Calculated properties

Sc2MoGa5 in I4mm, no. 107, neutral scandium vacancy, 32-site supercell, all Δμ = 0 relative to the elemental phases / DFT-PBEsol (remark: doubtful) / formation enthalpy 1.95 eV